Simulation summary

Crystal  Case  Theory  Remark  Charge state stable throughout the band gap of amorphous In2O3 [e]
interstitial hydrogen near the interface between amorphous HfO2 and the underlying amorphous In2O3  on the a-HfO2 side, 3.0 Å from interface 2, bonds: 1 O at charge +1, 3 Hf at charge -1  r²SCAN  one site in one model; shallow levels aren't counted  1